| Crystal | Space group | Case | Functional | Remark | Result |
|---|---|---|---|---|---|
| TaWMo2Se8 | P-6m2 | +1.5% biaxial strain in the (0001) plane | rev-vdW-DF2 | - | density of electronic states g(E) within roughly 0.4 eV on either side of the Fermi level 0.216 states/eV per atom; total energy per atom referenced to zero strain 5.948 meV atom⁻¹; average in-plane stress (tensile positive) 3.046 GPa |
| tetragonal VW<sub>4</sub>Ge<sub>3</sub> | I4/mcm, No. 140 | -1.5% biaxial strain in the (001) plane | DFT (PBEsol) | doubtful: the average over energy may be far from the value at the Fermi level itself, and can even change the other way | density of electronic states g(E) within roughly 0.4 eV on either side of the Fermi level 0.548 states/eV per atom |
| tetragonal Co<sub>4</sub>Pt | I4/m, No. 87 | spins parallel | PBEsol+SOC | - | density of electronic states g(E) within roughly 0.4 eV on either side of the Fermi level 1.197 states/eV per atom; maximum local spin moment 1.627 Bohr magnetons; max. abs. orbital moment on a single atom 0.067 Bohr magnetons |
| orthorhombic LuCrB<sub>4</sub> | Cmmm, No. 65 | - | DFT (r2SCAN) | - | density of electronic states g(E) within roughly 0.4 eV on either side of the Fermi level 0.192 states/eV per atom |
| tetragonal HfTiPt<sub>2</sub>Cu<sub>2</sub>In<sub>2</sub> | I-4, No. 82 | - | BEEF-vdW | - | density of electronic states g(E) within roughly 0.4 eV on either side of the Fermi level 0.516 states/eV per atom |
| orthorhombic HfIrSn | Pnma, No. 62 | - | hybrid DFT (HSE06) | - | density of electronic states g(E) within roughly 0.4 eV on either side of the Fermi level 0.360 states/eV per atom |
| monoclinic Ta<sub>4</sub>ReTe<sub>10</sub> | Cm, No. 8 | -1% biaxial strain in the (001) plane | HISS | - | density of electronic states g(E) within roughly 0.4 eV on either side of the Fermi level 0.313 states/eV per atom |
| trigonal In<sub>5</sub>SbTe<sub>9</sub> | P31m, No. 157 | - | rev-vdW-DF2 | - | density of electronic states g(E) within roughly 0.4 eV on either side of the Fermi level 0.428 states/eV per atom |
| tetragonal Nb<sub>4</sub>Ru<sub>3</sub>PtSi<sub>8</sub> | I-42m, No. 121 | on the lattice of Nb4Ni3PtSi8 | DFT (PBEsol) | - | density of electronic states g(E) within roughly 0.4 eV on either side of the Fermi level 0.674 states/eV per atom |
| monoclinic MoReS<sub>4</sub> | P2<sub>1</sub>/m, No. 11 | at 4 GPa | r2SCAN+rVV10 | - | density of electronic states g(E) within roughly 0.4 eV on either side of the Fermi level 0.269 states/eV per atom |
| Cd2Cu5S7 | R3m | - | DFT (r2SCAN) | - | density of electronic states g(E) within roughly 0.4 eV on either side of the Fermi level 0.714 states/eV per atom |
| SrCaMn8As4 | P2/m | - | DFT (PBEsol) | doubtful | density of electronic states g(E) within roughly 0.4 eV on either side of the Fermi level 0.716 states/eV per atom; spin polarisation near the Fermi level 10.06 %; maximum local spin moment 2.167 Bohr magnetons |
| tetragonal W (wolfram) | I4/mmm, No. 139 | - | PBEsol+SOC | - | density of electronic states g(E) within roughly 0.4 eV on either side of the Fermi level 0.758 states/eV per atom |
| trigonal Sn<sub>3</sub>Ti<sub>2</sub>Se<sub>7</sub>Te<sub>3</sub> | P3m1, No. 156 | - | hybrid DFT (HSE06) | - | density of electronic states g(E) within roughly 0.4 eV on either side of the Fermi level 0.208 states/eV per atom |
| Hf3Ta2SbN6 | P3m1 | on the lattice of Hf3Ta2WN6 | DFT (PBEsol) | - | density of electronic states g(E) within roughly 0.4 eV on either side of the Fermi level 0.258 states/eV per atom |
| rhombohedral Nb<sub>2</sub>IrCo | R-3m, No. 166 | - | BLYP | - | density of electronic states g(E) within roughly 0.4 eV on either side of the Fermi level 1.503 states/eV per atom; maximum local spin moment 1.137 Bohr magnetons |
| monoclinic SrLaO<sub>4</sub> | Cm, No. 8 | - | hybrid DFT (HSE06) | - | density of electronic states g(E) within roughly 0.4 eV on either side of the Fermi level 0.720 states/eV per atom |
| monoclinic YPt<sub>5</sub> | Cm, No. 8 | - | MGGAC | - | density of electronic states g(E) within roughly 0.4 eV on either side of the Fermi level 0.726 states/eV per atom |
| orthorhombic Ti<sub>2</sub>Rh<sub>2</sub>Co<sub>2</sub>ZnAl | Fmm2, No. 42 | - | DFT (PBEsol) | - | density of electronic states g(E) within roughly 0.4 eV on either side of the Fermi level 0.616 states/eV per atom; E − E(P-4m2 order, 100% unlike pairs) 51.43 meV atom⁻¹ |
| orthorhombic TaV<sub>2</sub>Ni<sub>6</sub>Cd<sub>3</sub> | Cmmm, No. 65 | - | r2SCAN+rVV10 | - | density of electronic states g(E) within roughly 0.4 eV on either side of the Fermi level 0.782 states/eV per atom |
| orthorhombic MgCdCu<sub>4</sub>O<sub>6</sub> | Pmm2, No. 25 | - | PBEsol+U | - | density of electronic states g(E) within roughly 0.4 eV on either side of the Fermi level 0.319 states/eV per atom |
| trigonal TaHf<sub>7</sub>N<sub>4</sub> | P3m1, No. 156 | -1.6% biaxial strain in the (0001) plane | hybrid DFT (HSE06) | - | density of electronic states g(E) within roughly 0.4 eV on either side of the Fermi level 0.428 states/eV per atom; total energy per atom referenced to zero strain 11.20 meV atom⁻¹; average in-plane stress (tensile positive) -7.485 GPa |
| Au2Sn3Pb | P42/mcm | - | DFT (PBEsol) | doubtful: the k-mesh, or the interpolation on it, may be too coarse | density of electronic states g(E) within roughly 0.4 eV on either side of the Fermi level 0.562 states/eV per atom |
| Hf2Zr2C2SeS | P3m1 | P3m1 order with 37% unlike pairs | DFT (PBEsol) | - | density of electronic states g(E) within roughly 0.4 eV on either side of the Fermi level 0.201 states/eV per atom; E − E(P-6m2 order, 32% unlike pairs) 0.467 meV atom⁻¹ |
| Lu2NO | Fd-3m | - | DFT (PBEsol) | - | density of electronic states g(E) within roughly 0.4 eV on either side of the Fermi level 0.220 states/eV per atom; energy relative to the R-3m ordering 0.446 meV atom⁻¹ |
| orthorhombic InSb (indium monoantimonide) | Cmcm, No. 63 | +1% biaxial strain in the (010) plane, other dimensions held | DFT (r2SCAN) | - | density of electronic states g(E) within roughly 0.4 eV on either side of the Fermi level 0.387 states/eV per atom; total energy per atom referenced to zero strain 1.748 meV atom⁻¹; average in-plane stress (tensile positive) 0.864 GPa |
| tetragonal Sr<sub>3</sub>Ru<sub>2</sub>O<sub>7</sub> (SRO327) | I4/mmm, No. 139 | - | DFT (r2SCAN) | - | density of electronic states g(E) within roughly 0.4 eV on either side of the Fermi level 0.260 states/eV per atom; spin polarisation near the Fermi level -80.86 %; maximum local spin moment 1.429 Bohr magnetons |
| monoclinic Ca<sub>4</sub>CoNi<sub>3</sub>Ga<sub>8</sub> | Cm, No. 8 | on the lattice of Ba4CoNi3Ga8 | SG4 | - | density of electronic states g(E) within roughly 0.4 eV on either side of the Fermi level 0.623 states/eV per atom |
| rhombohedral ordered Ge<sub>0.875</sub>Si<sub>0.125</sub>C | R3m, No. 160 | - | r2SCAN+rVV10 | - | density of electronic states g(E) within roughly 0.4 eV on either side of the Fermi level 0.143 states/eV per atom |
| orthorhombic Sr<sub>2</sub>Ni<sub>4</sub>Mg<sub>3</sub>Zn<sub>3</sub> | Cmmm, No. 65 | - | hybrid DFT (HSE06) | - | density of electronic states g(E) within roughly 0.4 eV on either side of the Fermi level 0.372 states/eV per atom |
| tetragonal ZrTi<sub>2</sub>Si<sub>3</sub> | I4/mmm, No. 139 | - | DFT (PBEsol) | - | density of electronic states g(E) within roughly 0.4 eV on either side of the Fermi level 0.694 states/eV per atom |
| trigonal ReWZr<sub>2</sub>S<sub>8</sub> | P3m1, No. 156 | - | r2SCAN+D3(BJ) | - | density of electronic states g(E) within roughly 0.4 eV on either side of the Fermi level 0.346 states/eV per atom |